Simulation summary

Compound & Space group & System & Method & Remark & Result \\
\hline
Mg3HfB4 & P-6m2 & - & r²SCAN & - & density 4.76 g/cm³; energy above competing phases 40 meV/atom; cohesive energy 4.96 eV/atom; states at Fermi level 0.18 per eV per atom \\
10 µm of 3C-C, doped to 5e16 cm⁻³ & - & - & Quantum ESPRESSO (PBE) & an upper limit & log10 of the tunnelling current at breakdown -20 A/cm² \\
rubidium hexafluorohafnate & P$\bar{3}$m1 & - & r²SCAN & - & formation energy -3.70 eV per atom \\
ThIr3Si2 & Imma & - & r²SCAN & - & volume 16.5 Å³ per atom \\
CuBr:Te (N_Te = 10^18 cm⁻³, T$_{growth}$ = 250 °C, anion share = 0.6) & - & - & VASP (PBEsol with hybrid band edges) & - & log10 of the holes per cm³ 15.33; acceptor level 0.720 eV; log10 of the compensating charge per cm³ 19.56; log10 of the solubility per cm³ 16.31; supersaturation 0.0933 eV \\
TiN: the TiN(001) surface with 2 O and 1 H added, and 1 N removed, structure 3f8654 & - & - & our DFT code (PBEsol) & - & energy from the start -0.26 eV \\
ThAu2 & P6/mmm & - & r2SCAN+rVV10 & - & density 15.51 g/cm³; energy above competing phases -66 meV/atom; cohesive energy 5.45 eV/atom; states at Fermi level 0.51 per eV per atom \\
Lu$_{3}$ZrPd$_{4}$ & P4/nmm & - & a learned potential, which relaxed it where DFT didn't & - & volume, as a learned potential alone relaxes it 19.32 Å³ per atom; formation energy, as a learned potential alone relaxes it -0.867 eV per atom; energy above rivals, as a learned potential alone relaxes it 35 meV per atom \\
Ca(OH)I & Pnma & - & r2SCAN+rVV10 & - & density 3.73 g/cm³; energy above competing phases -59 meV/atom; cohesive energy 4.25 eV/atom \\
Si: silicon with 2 C and 1 O added, and 1 Si removed, structure 9e3b41 & - & - & our DFT code (PBEsol) & - & energy from the start -0.35 eV \\
Ca$_{2}$LaPtGe$_{2}$ & Pnma & - & r²SCAN & - & net magnetic moment 0.00 μB per atom \\
LaPd$_{2}$Zn$_{2}$ & I4/mmm & - & r²SCAN & - & formation energy -0.66 eV per atom \\
ThIrSi3 & I4mm & - & r²SCAN & - & density 9.54 g/cm³; energy above competing phases -13 meV/atom; cohesive energy 6.26 eV/atom; states at Fermi level 0.35 per eV per atom \\
Pt$_{2}$Bi$_{3}$Sb & R$\bar{3}$ & - & r2SCAN+rVV10 & - & formation energy -0.32 eV per atom \\
Ti$_{3}$Nb$_{2}$Ge$_{3}$ & P6$_{3}$/mcm & He$_{\mathrm{i}}$ defect & r²SCAN & - & binding energy of one added He atom -1.92 eV; volume that one added He atom takes up 4.0 Å³; change of the cell's net moment with one He atom added 0.69 μB \\
CdSb2O6 & P-31c & (10-10) surface & r2SCAN+rVV10 & - & surface energy 1.69 J/m² \\
NaThHf$_{2}$Pd$_{5}$ & P4/nmm & - & r2SCAN+rVV10 & - & density 10.75 g/cm³; energy above competing phases 106 meV/atom; cohesive energy 5.41 eV/atom; states at Fermi level 0.42 per eV per atom \\
Fe$_{2}$AlSi$_{3}$ & P4/nmm & - & r²SCAN & - & formation energy -0.23 eV per atom \\
TlAs$_{4}$O$_{6}$I & P6/mmm & - & r2SCAN+rVV10 & - & formation energy -1.21 eV per atom \\
Chevrel-phase TlMo$_{6}$S$_{8}$ & - & - & r²SCAN & - & net magnetic moment 0.00 μB per atom \\
trigonal yttrium oxysulfide & - & - & HSE06 & - & formation energy -3.38 eV per atom \\
SmCdSn & I4/mmm & - & r²SCAN & 4f levels left out & calculated band gap 0.00 eV \\
LiZr4Se5 & R3m & (0001) surface, another cut & r²SCAN & - & surface energy 0.80 J/m² \\
CsTl$_{2}$TaTe$_{4}$ & I$\bar{4}$2m & - & HSE06 & - & calculated band gap 2.37 eV \\
Cu3Au-type TiPt$_{3}$ & - & v$_{\mathrm{Ti}}$ (q = 0) defect, Ti-rich & r²SCAN & - & formation energy 2.66 eV \\
CuI:S (N_S = 10^15.1 cm⁻³, T$_{growth}$ = 300 °C, anion share = 1) & - & - & VASP (PBEsol with hybrid band edges) & - & log10 of the holes per cm³ 19.34; log10 of the compensating charge per cm³ 17.4; log10 of the solubility per cm³ 18.73; supersaturation -0.221 eV \\
Me2NGeH3 precursor at a temperature of 120 °C & - & - & our DFT code (PBE-D3) & - & saddle energy on oxide 0.00 eV; reaction energy on oxide -0.33 eV; log10 of the selectivity for oxide 7.18; log10 of the slower surface's coated share -6.66 \\
DyIrSi(101) surface & Pnma & - & r²SCAN & - & work function 2.92 eV \\
Li$_{2}$Sr$_{2}$Ta$_{3}$O$_{10}$ & I4/mmm & - & r²SCAN & - & volume 12.2 Å³ per atom \\
LaPdSi$_{3}$ & I4mm & - & r²SCAN & - & formation energy -0.73 eV per atom \\
TlMg$_{2}$H$_{2}$F$_{7}$ & Amm2 & - & r2SCAN+rVV10 & - & formation energy -2.73 eV per atom \\
Bi$_{2}$HgTiO$_{6}$ & R3 & - & G0W0@r2SCAN & - & calculated band gap by G0W0 3.39 eV \\